First-principles data

FeCaSrBaO6 (I-4m2) by r²SCAN => average DOS within approximately ±0.4 eV of the Fermi level 0.357 states/eV per atom, near-EF spin polarization -87.18 %, largest on-site spin moment 2.395 μB
LuLi2NaP2 (P-3m1) by r2SCANh => calculated minimum direct band gap 2.317 eV
B20 CrSi, -1.5% isotropic strain within the (110) plane by GGA-PBEsol => ΔE vs. the undeformed cell 7.850 meV per atom, avg. in-plane stress (+ = tension) -7.093 GPa
ScNbO4 (Cmmm), -0.8% uniaxial strain along [100] by r²SCAN => volume per atom 12 Å³/atom
ordered Cs0.5Na0.5Br (P4/nmm), -0.75% isotropic strain within the (001) plane by HSE => calculated band gap Eg 5.0 eV
Ag5Te2Cl (C2/m) by GGA-PBEsol (remark: doubtful: it relaxed to a cell whose proportions differ from the given one's by over 8%) => formation energy per atom -0.1 eV per atom
PtCoW2 (Pmmm) by r2SCAN-L => average DOS within approximately ±0.2 eV of the Fermi level 0.611 states/eV per atom, Fermi-surface average of vF 4.014 10⁵ m/s, near-EF spin polarization 24.55 %, largest on-site spin moment 0.808 μB
GaRh4Mg3 (P4/mmm) by r²SCAN => G_Hill 76.11 GPa, VRH-averaged elastic modulus E 194.1 GPa, elastic tensor component C11 237.3 GPa, elastic tensor component C12 104.4 GPa, elastic tensor component C13 98.54 GPa, elastic tensor component C33 217.8 GPa
Ga6InN5As2 (R3m) by vdW-DF-C09 => average DOS within approximately ±0.4 eV of the Fermi level 0.109 states/eV per atom
SnBaF6 (Fm-3m), -0.8% isotropic strain within the (111) plane by HSE => volume per atom 24 Å³/atom
CuSb (P21/m), at p = 8 GPa by LAK => average DOS within approximately ±0.2 eV of the Fermi level 0.364 states/eV per atom, Fermi-surface average of vF 10.47 10⁵ m/s
Co5Ti (Cm), -0.75% isotropic strain within the (010) plane by EAM (force field) => volume per atom 12 Å³/atom